DFT results

formula	space group	method	result
GdPt	Pnma	PBE0	spin contribution to the Gd magnetic moment 7.06 Bohr magnetons
GdAl2	Fd-3m	revPBE+D3	spin contribution to the Gd magnetic moment 7.17 Bohr magnetons
Ba1 Gd2 O5 Zn1	Pnma	HSE	spin contribution to the Gd magnetic moment 6.88 Bohr magnetons
GdFeO₃ perovskite	-	rev-vdW-DF2	spin contribution to the Gd magnetic moment 6.79 Bohr magnetons; spin contribution to the Fe magnetic moment 3.50 Bohr magnetons